DFT results

## the reaction Ru(acac)2(CO)2(g) + 2 Al(CH3)3(g) → Ru(s) + 2 Al(acac)(CH3)2(g) + 3/4 Hacac(g) + 1/4 CO2(g), Hacac: acetylacetone (enol), acac: acetylacetonate
r²SCAN+rVV10//rev-vdW-DF2 results
remark: this method missed its lab check, putting depositions too far uphill
electronic contribution to the reaction energy: -4.72 eV
ΔrG at 200 °C, pi = 1 bar for every gas: -4.25 eV
ΔrG at 300 °C, pi = 1 bar for every gas: -4.18 eV
ΔrG at 400 °C, pi = 1 bar for every gas: -4.11 eV

## MoBr4(g) + 2 CH3CH2OH(g) → Mo(s) + 2 CH3CHO(g) + 4 HBr(g)
optB88-vdW//rev-vdW-DF2 results
remark: this method missed its lab check, putting depositions too far uphill
electronic contribution to the reaction energy: 2.85 eV
ΔrG at 200 °C, pi = 1 bar for every gas: 0.38 eV
ΔrG at 300 °C, pi = 1 bar for every gas: -0.02 eV
ΔrG at 400 °C, pi = 1 bar for every gas: -0.41 eV

## reaction CoCp(CO)2(g) + 2 SiH3CH3(g) → CoSi2(s) + C2H4(g) + 5/2 C2H2(g) + 2 CO(g) + 4 H2(g)
rev-vdW-DF2 results
remark: this method missed its lab check, putting depositions too far uphill
electronic contribution to the reaction energy: 7.08 eV
ΔrG at 200 °C, pi = 1 bar for every gas: 2.34 eV
ΔrG at 300 °C, pi = 1 bar for every gas: 1.49 eV
ΔrG at 400 °C, pi = 1 bar for every gas: 0.63 eV

## the reaction Rh(CH2CHCHCH2)Cp(g) + 5/11 (CH3)3CNH2(g) → Rh(s) + 57/22 CH2CHCHCH2(g) + 5/11 HCN(g)
RPBE//rev-vdW-DF2 results
remark: this method missed its lab check, putting depositions too far uphill
electronic contribution to the reaction energy: 1.30 eV
ΔrG at 200 °C, pi = 1 bar for every gas: -0.32 eV
ΔrG at 300 °C, pi = 1 bar for every gas: -0.63 eV
ΔrG at 400 °C, pi = 1 bar for every gas: -0.93 eV

## reaction Ir(acac)(CO)2(g) + 3/2 O2(g) → Ir(s) + 7 CO(g) + 7/2 H2(g), acac: acetylacetonate
rev-vdW-DF2 results
remark: this method missed its lab check, putting depositions too far uphill
electronic contribution to the reaction energy: 2.25 eV
ΔrG at 200 °C, pi = 1 bar for every gas: -4.27 eV
ΔrG at 300 °C, pi = 1 bar for every gas: -5.41 eV
ΔrG at 400 °C, pi = 1 bar for every gas: -6.54 eV

## the reaction Mo(PF3)6(g) + 2/3 Si3H8(g) → MoSi2(s) + 6 PF3(g) + 8/3 H2(g)
optB88-vdW//rev-vdW-DF2 results
remark: this method missed its lab check, putting depositions too far uphill
electronic contribution to the reaction energy: 1.65 eV
ΔrG at 200 °C, pi = 1 bar for every gas: -3.67 eV
ΔrG at 300 °C, pi = 1 bar for every gas: -4.66 eV
ΔrG at 400 °C, pi = 1 bar for every gas: -5.64 eV

## the reaction Ni(EtCp)2(g) + Si2H6(g) → NiSi2(s) + 2 cyclo[C(CCH2)CHCHCHCH](g) + 6 H2(g)
r²SCAN+rVV10//rev-vdW-DF2 results
remark: this method missed its lab check, putting depositions too far uphill
electronic contribution to the reaction energy: 4.64 eV
ΔrG at 200 °C, pi = 1 bar for every gas: 0.22 eV
ΔrG at 300 °C, pi = 1 bar for every gas: -0.52 eV
ΔrG at 400 °C, pi = 1 bar for every gas: -1.27 eV

## reaction TiCpCl3(g) + 4 SiH2I2(g) → TiSi2(s) + CpH(g) + 3/2 SiCl2(g) + 1/2 SiI2(g) + 7 HI(g)
rev-vdW-DF2 results
remark: this method missed its lab check, putting depositions too far uphill
electronic contribution to the reaction energy: 7.78 eV
ΔrG at 200 °C, pi = 1 bar for every gas: 4.28 eV
ΔrG at 300 °C, pi = 1 bar for every gas: 3.63 eV
ΔrG at 400 °C, pi = 1 bar for every gas: 2.98 eV

## reaction Al(CH3)3(g) + 1/2 [NiCl2]2(g) → Ni(s) + Al(CH3)Cl2(g) + 2 CH3(g)
optB88-vdW//rev-vdW-DF2 results
remark: this method missed its lab check, putting depositions too far uphill
electronic contribution to the reaction energy: 0.47 eV
ΔrG at 200 °C, pi = 1 bar for every gas: -0.52 eV
ΔrG at 300 °C, pi = 1 bar for every gas: -0.69 eV
ΔrG at 400 °C, pi = 1 bar for every gas: -0.86 eV

## reaction 2 RuCl4(g) + 14 SiH3Cl(g) → Ru2Si3(s) + 11 SiCl2(g) + 21 H2(g)
rev-vdW-DF2 results
remark: this method missed its lab check, putting depositions too far uphill
electronic contribution to the reaction energy: 0.96 eV
ΔrG at 200 °C, pi = 1 bar for every gas: -9.42 eV
ΔrG at 300 °C, pi = 1 bar for every gas: -11.33 eV
ΔrG at 400 °C, pi = 1 bar for every gas: -13.27 eV